| Compound | Case | Theory | Remark | Smallest unit cell dimension [Å] | Middle lattice parameter [Å] | Longest unit-cell edge [Å] | Cell volume per formula unit [Å³] | Largest atomic shift from an ideal position [Å] |
|---|---|---|---|---|---|---|---|---|
| In-doped brookite TiO2 (2 In on Ti sites and 1 oxygen vacancy per 8 f.u.) | lowest-energy arrangement identified, zero stress, space group P-1 | r2SCAN+rVV10 | not checked against measurements; the brookite cell's phonons weren't tested | 5.437 | 5.725 | 9.599 | 37.14 | 1.22 |
| anatase polymorph of TiO2 with substitution of 1 Ti by Al and 1 O by Cl in every 8 formula units | most stable arrangement identified, P1 cell fully relaxed at 0 GPa | r2SCAN+rVV10 | not checked against measurements | 3.742 | 3.907 | 9.462 | 34.58 | 0.62 |
| brookite TiO2 with 2 Al for Ti and 2 F for O in 8 formula units | lowest arrangement found, stress-free, space group P-1 | r2SCAN+rVV10 | not checked against measurements; the brookite cell's phonons weren't tested | 5.057 | 5.417 | 9.098 | 31.13 | 0.18 |
| Dy-doped α-PbO2-type TiO2 (2 Dy_Ti + 1 V_O per 16 f.u.) | most stable arrangement identified, P1 cell fully relaxed at 0 GPa | r2SCAN+rVV10 | not checked against measurements; the α-PbO2-type cell is partly reconstructed; the α-PbO2-type cell's phonons weren't tested | 4.696 | 4.989 | 5.410 | 31.62 | 1.84 |
| 8-formula-unit anatase TiO2 supercell with 1 Sn substituted for Ti | P-42m symmetry, under stress-free conditions | r2SCAN+rVV10 | not checked against measurements | 3.792 | 3.792 | 9.702 | 34.88 | 0.10 |
| anatase polymorph of TiO2 with substitution of 2 Ti by La and 2 O by Cl in every 8 formula units | lowest-energy arrangement identified, zero stress, space group P-1 | r2SCAN+rVV10 | not checked against measurements; the anatase cell is probably only metastable; the anatase cell is partly reconstructed | 3.893 | 3.936 | 11.119 | 41.47 | 1.31 |
| scandium- and fluorine-doped TiO2 of the α-PbO2 type (1 Sc in place of titanium and 1 F in place of oxygen in 8 formula units) | most stable arrangement identified, P1 cell fully relaxed at 0 GPa | r2SCAN+rVV10 | not checked against measurements; the α-PbO2-type cell's phonons weren't tested | 4.573 | 4.934 | 5.527 | 31.17 | 0.18 |
| defect pyrochlore BaZrO3 | stress-free, space group Fd-3m | r2SCAN+rVV10 | not checked against measurements; the defect-pyrochlore cell's phonons weren't tested | 10.900 | 10.900 | 10.900 | 80.94 | 0.15 |
| anatase TiO2 supercell of 8 formula units with 4 Ti replaced by Sc and 2 O vacancies | lowest-energy arrangement identified, zero stress, space group C2/m | r2SCAN+rVV10 | not checked against measurements; the anatase cell is partly reconstructed | 3.550 | 3.940 | 10.515 | 35.67 | 1.23 |
| anatase TiO2 with 1 B for Ti and 1 Ta for Ti in 8 formula units | lowest arrangement found, stress-free, space group P1 | r2SCAN+rVV10 | not checked against measurements | 3.788 | 3.797 | 9.489 | 34.10 | 1.13 |
| 8-formula-unit anatase TiO2 cell containing 1 substitutional Ga_Ti and 1 interstitial H_i | most stable arrangement identified, P1 cell fully relaxed at 0 GPa | r2SCAN+rVV10 | not checked against measurements | 3.767 | 3.775 | 9.583 | 34.06 | 0.44 |
| anatase polymorph of TiO2 with substitution of 1 Ti by V and 1 O by N in every 8 formula units | most stable of the configurations tested, unstressed, monoclinic Cm | r2SCAN+rVV10 | not checked against measurements | 3.756 | 3.820 | 9.422 | 33.80 | 0.28 |
| α-PbO2-type TiO2 supercell of 8 formula units with 1 Ti replaced by Sr and another 2 by Ta | most stable arrangement identified, C2 cell fully relaxed at 0 GPa | r2SCAN+rVV10 | not checked against measurements; the α-PbO2-type cell is partly reconstructed; the α-PbO2-type cell's phonons weren't tested | 4.656 | 5.045 | 5.543 | 32.47 | 0.84 |
| α-PbO2-type TiO2 supercell of 8 formula units with 4 Ti replaced by Ga and another 4 by Sb | lowest-energy arrangement identified, zero stress, space group P2/c | r2SCAN+rVV10 | not checked against measurements; the α-PbO2-type cell's phonons weren't tested | 4.537 | 5.021 | 5.551 | 31.61 | 0.09 |
| TiO2 (anatase, 8 f.u.) with Ti partially replaced by 2 In and 2 Ta | lowest-energy arrangement identified, zero stress, space group P-1 | r2SCAN+rVV10 | not checked against measurements | 3.865 | 3.867 | 10.055 | 37.56 | 0.26 |
| TiO2 (anatase, 8 f.u.) with Ti partially replaced by 2 Ga and 2 Sb | most stable arrangement identified, P2 cell fully relaxed at 0 GPa | r2SCAN+rVV10 | not checked against measurements | 3.818 | 3.818 | 9.658 | 35.19 | 0.10 |
| brookite TiO2 with 4 Al for Ti and 2 O vacancies in 16 formula units | lowest-energy arrangement identified, zero stress, space group P-1 | r2SCAN+rVV10 | not checked against measurements; the brookite cell's phonons weren't tested | 5.094 | 5.451 | 9.225 | 32.00 | 1.21 |
| wurtzite ZnO | stress-free, space group P63mc | r2SCAN+rVV10 | not checked against measurements; the wurtzite cell's phonons weren't tested | 3.227 | 3.229 | 5.207 | 23.50 | 1.23 |
| lutetium- and fluorine-doped TiO2 of the α-PbO2 type (1 Lu in place of titanium and 1 F in place of oxygen in 8 formula units) | most stable arrangement identified, P1 cell fully relaxed at 0 GPa | r2SCAN+rVV10 | not checked against measurements; the α-PbO2-type cell's phonons weren't tested | 4.616 | 4.951 | 5.531 | 31.59 | 0.27 |
| anatase TiO2 with 1 Si for Ti in 8 formula units | stress-free, space group P-42m | r2SCAN+rVV10 | not checked against measurements | 3.731 | 3.731 | 9.452 | 32.90 | 0.19 |
| α-PbO2-type TiO2 with 3 Hf for Ti in 8 formula units | one quasi-random cell, stress-free, space group P1 | r2SCAN+rVV10 | not checked against measurements; the α-PbO2-type cell's phonons weren't tested | 4.701 | 4.984 | 5.595 | 32.78 | 0.17 |
| anatase polymorph of TiO2 with substitution of 1 Ti by La and 1 O by Cl in every 8 formula units | most stable of the configurations tested, unstressed, monoclinic Cm | r2SCAN+rVV10 | not checked against measurements; the anatase cell is partly reconstructed | 3.740 | 4.216 | 9.897 | 38.91 | 1.49 |
| α-PbO2-type TiO2 with 2 Al for Ti and 1 O vacancy in 8 formula units | lowest arrangement found, stress-free, space group P1 | r2SCAN+rVV10 | not checked against measurements; a lower form of the α-PbO2-type cell exists; the α-PbO2-type cell's phonons weren't tested | 4.506 | 4.872 | 5.449 | 29.87 | 0.42 |
| defect pyrochlore PbSnO3 | stress-free, space group Ima2 | r2SCAN+rVV10 | not checked against measurements; the defect-pyrochlore cell's phonons weren't tested | 10.643 | 10.643 | 11.050 | 78.23 | 2.07 |
| anatase TiO2 with 3 Si for Ti in 8 formula units | one quasi-random cell, stress-free, space group P2 | r2SCAN+rVV10 | not checked against measurements | 3.668 | 3.668 | 9.101 | 30.62 | 0.18 |
| anatase TiO2 supercell of 8 formula units with 2 Ti replaced by Mg and 2 O vacancies | most stable arrangement identified, P21 cell fully relaxed at 0 GPa | r2SCAN+rVV10 | not checked against measurements; the anatase cell is probably only metastable; the anatase cell is partly reconstructed | 3.439 | 3.818 | 10.171 | 33.37 | 1.39 |
| wurtzite MgO with 4 Be for Mg in 16 formula units | lowest arrangement found, stress-free, space group Pmc21 | r2SCAN+rVV10 | not checked against measurements; the wurtzite cell's phonons weren't tested | 3.235 | 3.307 | 4.299 | 19.76 | 0.39 |
| α-PbO2-type TiO2 with 1 Ba for Ti and 2 Ta for Ti in 16 formula units | lowest arrangement found, stress-free, space group C2 | r2SCAN+rVV10 | not checked against measurements; the α-PbO2-type cell is partly reconstructed; the α-PbO2-type cell's phonons weren't tested | 4.611 | 5.008 | 5.530 | 31.90 | 0.86 |
| anatase TiO2 with 1 Sr for Ti and 2 F for O in 16 formula units | lowest arrangement found, stress-free, space group P-4m2 | r2SCAN+rVV10 | not checked against measurements | 3.778 | 3.778 | 10.016 | 35.74 | 0.82 |
| brookite (TiO2)_8 containing 2 substitutional Hf at Ti positions | one quasi-random cell, stress-free, space group Pc | r2SCAN+rVV10 | not checked against measurements; the brookite cell's phonons weren't tested | 5.220 | 5.523 | 9.343 | 33.67 | 0.14 |
| anatase cell of 24 TiO2 units in which aluminum replaces 2 of the titanium atoms and 1 oxygen atom is missing | lowest-energy arrangement identified, zero stress, space group P2/m | r2SCAN+rVV10 | not checked against measurements | 3.741 | 3.800 | 9.575 | 34.03 | 1.22 |
| anatase TiO2 with 2 Y for Ti and 1 O vacancy in 16 formula units | lowest arrangement found, stress-free, space group P1 | r2SCAN+rVV10 | not checked against measurements; the anatase cell is probably only metastable | 3.807 | 3.808 | 9.915 | 35.94 | 0.58 |